Ca9Mg9Pd16Au2Si18 (space group #1), middle pair / MACE-MPA-0 (machine-learned potential) / pair association energy (negative favors association) 0.028 eV
La2AlSi (space group #38), (010)-oriented surface, 4.5 Å film / r2SCAN / surface energy σ 1.11 J/m²
Ta2CoRu3 (space group #166) / vdW-DF-C09 / DOS within ~0.4 eV of EF 1.198 states/eV per atom
Ra2SrCd6As6 (space group P-31m) / TASK / orientationally averaged effective hole mass (harmonic average) 0.181 m_e
In4N2PAs (space group #111) / PBEsol / calculated energy separation between the highest filled and lowest empty states 0.000 eV
SrZnRhSn2 (space group #129), (100)-oriented surface, 9.1 Å film / OFR2 / WF 3.77 eV
HgZn5S5Se (space group #156) / r2SCAN+D3(BJ) / calculated largest spacing between adjacent energy levels near the Fermi level 1.448 eV / calculated energy separation between the highest filled and lowest empty states 1.448 eV
TaPd (space group #129), (110)-oriented surface, 9.3 Å film / HSE06 / WF 4.54 eV
Hf2ZrIrN (space group Cmcm) / PET-OMat-S (machine-learned potential) / V/N 16.6 Å^3/atom
Mg3Gd (space group Fm-3m), Ca substituting for Gd, 1 in 8 / MACE-MPA-0 (machine-learned potential) (remark: not the ground state) / substitution energy 0.13 eV
Ti2Te (space group #12) / v2-sregTM / DOS within ~0.4 eV of EF 0.973 states/eV per atom
ordered MgSe0.25Te0.75 (space group #160), arsenic incorporated on the selenium sublattice, 1 in 4 / PBE0-1/3 / calculated energy separation between the highest filled and lowest empty states 2.042 eV / net spin magnetisation per cell 1 μ_B / highest spin magnetic moment among all atomic sites 0.329 μ_B
BaCaZnNSb (space group #11) / mTASK / calculated Eg 1.39 eV
Mg2PdAu6 (space group C2/m), Cd substituting for Mg, 1 in 8 / r2SCAN / lattice parameter along the a axis 12.46 Å / unit-cell parameter b 3.968 Å / c 6.569 Å / mean dopant-site bond length (CN = 12) 2.913 Å / per-atom volume change ΔV/V0 0.494 %
MgTa3Fe8 (space group #156), neutral iron-site vacancy (site 4 of 4), 36-atom cell, from the pure elements / r2SCAN (remark: doubtful: it includes the strain energy of another functional's geometry) / E_f 1.89 eV
AgCuHgSiS4 (space group I-4), (100) surface, 5.5 Å film / PBEsol / surface energy σ 0.56 J/m²
KTlCl2 (space group #160) / SevenNet-l3i5 (machine-learned potential) / K0 17 GPa
Hg2STe (space group I-42d), Br substituting for S, 1 in 8 / HSE06 / calculated energy separation between the highest filled and lowest empty states 0.000 eV
Na2TlAs (space group #11), (010)-oriented surface, 4.5 Å film / HISS+SOC / calculated Eg 1.07 eV
chalcopyrite AgInSe2, chromium incorporated on the indium sublattice, 1 in 8 / PBEsol / net spin magnetisation per cell 2.926 μ_B / highest spin magnetic moment among all atomic sites 2.802 μ_B
CoSn2 (space group #140), arsenic incorporated on the cobalt sublattice, 1 in 8 / r2SCAN / substitution energy 1.75 eV
LiAg3Cl4 (space group #121) / PBEsol / lowest Γ-point phonon frequency excluding acoustic modes (imaginary reported as negative) 14.37 cm^-1
Zr2Pd3NiAl2 (space group #156), neutral nickel-site vacancy, 32-atom cell / r2SCAN / average outward displacement of the defect's nearest neighbors 0.012 Å / displacement d_max of the most displaced host atom 0.058 Å
Zr2Ta2MoC5 (space group #44), boron incorporated on the carbon sublattice (site 2 of 5), 1 in 15 / HSE06 / substitution energy -0.08 eV
Sc2Te3 (space group #2), antimony incorporated on the tellurium sublattice (4-fold site), 1 in 18 / PBEsol / lattice parameter along the a axis 4.037 Å / unit-cell parameter b 7.118 Å / c 10.19 Å / mean dopant-site bond length (CN = 4) 2.876 Å / per-atom volume change ΔV/V0 -0.456 %
NaAsS2 (space group C2/c), (100) surface, 13.2 Å film / LDA / electron affinity 3.87 eV
RaCoO6At (space group P312), (11-20) surface, 5.2 Å film / HSE06 / electron affinity 4.38 eV
CaY2HfAs4 (space group #10) / HISS / DOS within ~0.4 eV of EF 0.077 states/eV per atom
PdAu4In (space group #12) / HLE17 / DOS within ~0.4 eV of EF 0.281 states/eV per atom
Mg3Ag3Zn2 (space group #71), (010)-oriented surface, 11.2 Å film / PBEsol / WF 4.14 eV
Hf6ZnSn2 (space group #189), (10-10)-oriented surface, 19.8 Å film / optB86b-vdW / calculated Eg 0.00 eV
WFe4Al (space group #216), tin incorporated on the aluminum sublattice, 1 in 4 / PET-OMat-S (machine-learned potential) / substitution energy 1.26 eV